Computed values

Compound & Symmetry & Method & Energy of formation [eV per atom] \\
\hline
Co2 Mo4 Ni1 Ru1 & No. 25 & PBEsol & 0.02 \\